First-principles data

Q: What does r2SCAN+rVV10 give for BaSrAu2Bi2 in P-3m1?
A: The rigidity modulus is 26.5 GPa, the elastic modulus (E) is 67.2 GPa, the negative ratio of transverse to axial strain is 0.27, the ρ is 9.36 g/cm^3, the K is 43.4 GPa and the elastic anisotropy index Aᵁ is 0.66.

Q: What does r2SCAN give for ScCu2Zn2Ga2 in C2/m?
A: The number of electrons in occupied 4s states per Ga atom is 1.4, the E_F-referenced center of mass of the occupied Ga 4s partial DOS is -6.85 eV, the number of electrons in occupied 4p states per Ga atom is 3.0 and the E_F-referenced center of mass of the occupied Ga 4p partial DOS is -3.11 eV.